formula; space group; case; functional; result
ordered Ba1.5Sr7.5Ni; R3m; -; DFT (r2SCAN); "crystallographic density Dx 2.91 g/cm³; E_coh 2.09 eV atom⁻¹"
Cu2(AsO4)Cl; P21/m; -; DFT (r2SCAN); "crystallographic density Dx 4.45 g/cm³; decomposition energy ΔEd (compound minus competing phases) 33 meV atom⁻¹; E_coh 3.90 eV atom⁻¹"
NH3Br; Cm; -; rev-vdW-DF2; crystallographic density Dx 1.81 g/cm³
CsCo2Te2 (cesium cobalt telluride); I4/mmm; without spin polarization; r2SCAN+rVV10; "crystallographic density Dx 6.79 g/cm³; E_coh 3.39 eV atom⁻¹; electronic density of states at the Fermi level N(EF) 0.916 per eV per atom"
ZrMn2; P63/mmc; -; DFT (r2SCAN); "crystallographic density Dx 6.70 g/cm³; decomposition energy ΔEd (compound minus competing phases) -75 meV atom⁻¹; E_coh 4.22 eV atom⁻¹; electronic density of states at the Fermi level N(EF) 0.49 per eV per atom"
LaCoSi (lanthanum cobalt silicide); P4/nmm; -; r2SCAN+rVV10; "crystallographic density Dx 6.35 g/cm³; decomposition energy ΔEd (compound minus competing phases) -67 meV atom⁻¹; E_coh 5.32 eV atom⁻¹; electronic density of states at the Fermi level N(EF) 0.29 per eV per atom"
MnFe2P6 (manganese iron phosphide); Pnnm; -; DFT-PBE; "crystallographic density Dx 5.03 g/cm³; decomposition energy ΔEd (compound minus competing phases) 21 meV atom⁻¹; E_coh 4.37 eV atom⁻¹; electronic density of states at the Fermi level N(EF) 0.42 per eV per atom"
CsTaI6 (cesium tantalum iodide); R-3; -; rev-vdW-DF2; "crystallographic density Dx 5.50 g/cm³; decomposition energy ΔEd (compound minus competing phases) 16 meV atom⁻¹"
LaSc3S6 (lanthanum scandium sulfide); C2/m; -; DFT (r2SCAN); "crystallographic density Dx 3.18 g/cm³; decomposition energy ΔEd (compound minus competing phases) 12 meV atom⁻¹; E_coh 5.66 eV atom⁻¹"
AgPb2YSe4 (silver lead yttrium selenide); Cmmm; -; r2SCAN+rVV10; "crystallographic density Dx 7.24 g/cm³; E_coh 4.06 eV atom⁻¹"
intermetallic TiFeCo2Al2; I4/mmm; -; DFT (r2SCAN); "crystallographic density Dx 6.45 g/cm³; decomposition energy ΔEd (compound minus competing phases) 8 meV atom⁻¹; E_coh 4.81 eV atom⁻¹; electronic density of states at the Fermi level N(EF) 0.14 per eV per atom"
Rb2Zn3SiP4; C222; -; DFT (r2SCAN); "crystallographic density Dx 3.83 g/cm³; decomposition energy ΔEd (compound minus competing phases) 17 meV atom⁻¹; E_coh 2.89 eV atom⁻¹"